First-principles data

crystal; space group; system; functional; remark; result
Cs2UO2(P2O7); Pmmn; cesium interstitial (Cs_i); HSE06; further charges may be stable; "(+/0) thermodynamic transition level above the valence band edge 3.47 eV; (+/0) thermodynamic transition level below the conduction band edge 0.88 eV"
Sc5TiN6(010) slab; C2/m; terminated by Sc2N2 over ScTiN2; r2SCAN; -; surface energy 2.79 J/m^2